Calculated properties

formula; space group; case; method; remark; E_f [eV]
RhPt4Al5; P4/m; neutral Al vacancy (8-fold site), 30-atom cell, from the pure elements; PET-OMAD-S (machine-learned potential); doubtful: it relaxed to a cell whose proportions differ from the given one's by over 8%; 1.09
MoN; Pm-3m; neutral N vacancy, 24-atom cell, Mo-rich; PBEsol; -; 1.77
FeNi5B6; Amm2; neutral Fe-on-Ni antisite (site 2 of 3), 36-atom cell, from the pure elements; PBEsol; -; -0.40
Sn2HfGeO8; Cm, no. 8; neutral native Hf interstitial, 36-atom cell, from the pure elements; HSE06; doubtful; -4.21
InRu3V2; P4/mmm, no. 123; neutral In on the vanadium site, 24-atom cell, from the pure elements; r²SCAN; doubtful: it includes the strain energy of another functional's geometry; 1.19
Cu4TiMg; F-43m, no. 216; neutral vacant Mg site, 24-atom cell, from the pure elements; r²SCAN; -; 1.95
La2NiAg; P21/m; neutral La interstitial, 32-atom cell, from the pure elements; r²SCAN; -; 1.36
Cr3MoV4; Pmmm, no. 47; neutral vacant Cr site (14-fold site), 32-atom cell, from the pure elements; HSE06; doubtful: it includes the strain energy of another functional's geometry; 2.20